Q: What does r2SCAN give for rhenium (space group P6$_3$/mmc) (remark: not checked against measurements)?
A: The bulk ballistic conductance per area at 300 K (along [1-100]) is 1.11 ×10¹⁵ S/m².

Q: What does optB86b-vdW on r2SCAN geometries give for molybdenum-site indium in molybdenum mononitride (space group Pnma) (chemical potentials bounded by the elemental phases or spontaneous vacancy formation, competing compounds not considered) (remark: not checked against measurements; the perfect host can distort, which makes this less sure)?
A: The solution energy (Mo-rich, In from bulk In) is 3.43 eV and the solution energy (N-rich, In from bulk In) is 2.35 eV.

Task: estimate the r2SCAN on HSE06 geometries result for a defect pair of zirconium-site germanium and oxygen-site carbon in monoclinic zirconium oxide (space group P2$_1$/c) (charge -1, spin 1/2, on the O site with 4 Zr at a mean 2.21 Å, about C1 symmetry, nucleus: Zr with 6 O at 2.02 to 2.34 Å and 1 C at 2.32 Å, 2.32 Å from the atom with the most spin) (remark: this charge is never the stable one; the isotropic part lacks core polarization; in a test radical the isotropic part was over 25% off the all-electron value).
Answer: axial ⁹¹Zr hyperfine coupling b (A∥ = a + 2b) -4.02 MHz

Q: What does binary-encounter-Bethe (BEB) theory on G0W0 levels//ωB97X-D3(BJ) give for gaseous AlBr2I (name: dibromoiodoaluminium) (remark: not checked against measurements)?
A: The total electron-impact ionization cross section at 100 eV is 14.9 Å², the total electron-impact ionization cross section at 200 eV is 10.9 Å², the total electron-impact ionization cross section at 500 eV is 5.96 Å² and the total electron-impact ionization cross section at 1000 eV is 3.51 Å².

Q: What does PBEsol give for the band of the bend of OH bonded to Si (the lower in wavenumber of 2 such; 2 modes per cell) at the reacting site before the step O-Ru(C5H5)* + HCOOH → O-Ru(O2CH)* + CpH (earlier: RuCp2 binds at O-H and loses Cp as CpH) on hydroxylated (101) face of α-cristobalite SiO$_2$ with 4.9 OH nm⁻² present as single silanols (1.6 nm² per periodic cell) (remark: not checked against measurements)?
A: The infrared intensity (per cell, field normal to the surface) is 18 km/mol.

Task: estimate the r2SCAN result for a metal with a share of the trapped electrons at an O vacancy holding one H (charge -1; with two electrons trapped on metals) in amorphous InGaZnO$_4$ quenched at 270 K/ps (remark: such values missed their lab check, which had only other elements; a learned potential made the glass; most sites may ionize in a larger cell; some sites aren't minima in HSE06; most sites include a lasting rearrangement of the glass; most sites are probably less stable than at charge +1).
Answer: size of the quadrupole coupling C_Q of ¹¹⁵In (mean over the 7 sites where it's bonded to 5 O) 265 MHz

Q: What does r2SCAN+rVV10 give for the etch step SF4(g) → F (on 1 Si) + SF3 (on 1 Si) (SF4 breaking its S-F bond) on bare Si(111), with adatoms and rest atoms (2×2) (1.54 nm² cell)?
A: The F-S distance at the transition state (a bond that the reaction breaks) is 1.85 Å and the lower bound on the transition state's imaginary frequency is 196 cm-1.

Q: What does rev-vdW-DF2 give for the band of the antisymmetric N-H stretch of weakly hydrogen-bonded NH2 bonded to two Mo (one mode per cell) at the reacting site after the step NH3 → NH2* + H* (NH3 dissociates at a bond to H) on Mo(110), with half a layer of O in threefold hollows (2×1) (1.1 nm² cell) (remark: the product may have lower forms)?
A: The mean length of the stretching bonds is 1.029 Å.

Task: estimate the B3LYP-D4/C-PCM result for the aqueous cleavage of the Si-N bond of Si(NH2)2(OH)-N(SiH3)2 (a cluster model of silicon nitride) by H2PO4⁻ (3 further explicit waters, etchant at 1 mol/L, associative path) (remark: this method missed its lab check; ωB97M-V's Si-N barriers are far below those from measured etch rates).
Answer: Gibbs energy rise at 25 °C (between the two points that set ωB97M-V's barrier) 29.1 kJ/mol

Q: What does r2SCAN+rVV10 give for the short-circuited Mo(110)/Pca2_1-Hf$_{0.5}$Zr$_{0.5}$O$_2$(001)/Mo(110) heterostructure (8 cation planes thick, ordered alloy, bcc Mo strained to fit the film, abrupt single-domain model, polarization counted from cubic fluorite, with Y in place of all the outermost cations and 1/2 O removed for each outermost cation at its top interface, at the bottom electrode) (remark: this method missed its lab check; includes any change in the interface's bonding)?
A: The change in the electron barrier on polarization switching (pointing away from the electrode minus toward it) is 0.07 eV and the effective screening length is 0.007 Å.

Q: What does LAK on r2SCAN geometries give for an H atom (neighbours Ga at 1.58 Å (which has 4 O), Ga at 2.20 Å (4 O); nearest O at 2.39 and 2.66 Å) at an O vacancy with one H 3.5 Å away (charge -1; as H on metal; the missing O was bonded to 1 In and 2 Ga; the metals nearest to the vacant site are In at 1.5 Å, Ga at 1.7 Å, In at 2.6 Å, Ga at 2.9 Å and Ga at 3.2 Å) in amorphous mixed oxide of indium, gallium and zinc in the atomic proportions 1:2:1 (remark: such values missed their lab check, which had only other elements; a learned potential made the glass; metals trap two of the electrons, and in HSE06 such forms are almost never as stable as charge +1)?
A: The quadrupole coupling C_Q of ²H is 0.082 MHz and the field-gradient asymmetry η is 0.05.

Q: What does PBEsol ΔSCF on r2SCAN+rVV10 geometries give for a surface Rh atom (bonded to 9 Rh, and to C and Cr of the adsorbate; level with the adsorbate-free surface's top heavy atom; one of 3 alike) beside reacted Cr(CO)6 (split into C4CrO4 (on Rh) and 2 × CO (on Rh)) on uncovered (111) face of rhodium (at a coverage of 1.01/nm²) (remark: its lab check passed, but had no case like this; other products may be lower)?
A: The core-level Rh 3d5/2 binding energy (from the Fermi level, calibrated to one measured line) is 307.23 eV and the core-level Rh 3d5/2 binding-energy shift (relative to the substrate's own line) is 0.01 eV.

Q: What does r2SCAN+rVV10//rev-vdW-DF2 give for Hf(cyclo[CCHCHCHCH])(NH) adsorbed on Hf/N-terminated HfN(100) (remark: the same calculation in rev-vdW-DF2 missed its lab check)?
A: The formation energy (against Hf(s), CH4(g), NH3(g) and H2(g)) is 3.58 eV.

Task: estimate the RPBE on r2SCAN geometries result for vacancy-assisted cadmium migration in tungsten monocarbide (space group P-6m2) (substitutional on the W site, paired with a W vacancy, chemical potentials limited by the elemental phases or spontaneous vacancy formation, competing compounds neglected) (remark: the same calculation in r2SCAN missed its lab check; diffusion in real samples may be far faster).
Answer: activation energy of diffusion with equilibrium vacancies (W-rich) 9.24 eV and activation energy of diffusion with equilibrium vacancies (C-rich) 8.84 eV

Task: estimate the HSE06-D3(BJ)//r2SCAN+rVV10 result for the etch step PF3(g) → F (on 2 Hf) + PF2 (on 1 Hf and 1 O), with the surface's Hf-O parted (PF3 breaking its P-F bond) on clean (001)-oriented slab of monoclinic HfO$_2$ (1.06 nm² slab cell) (remark: not checked against measurements; the surface is metastable, as it has a lower form).
Answer: adsorption energy before reaction (negative if bound) -0.76 eV and reaction energy (from the separated reactants to the product) -3.22 eV

Q: What does r2SCAN on HSE06 geometries give for a defect pair of interstitial nitrogen and gallium-site scandium in gallium(III) nitride (charge +2, spin 1/2, about Cs symmetry, nucleus: Ga with 4 N at 1.91 to 2.01 Å, 4.54 Å from the atom with the most spin, mean of 2 alike) (remark: the sign means little, as η is near 1)?
A: The quadrupole coupling eQVzz/h of ⁶⁹Ga is 19.3 MHz.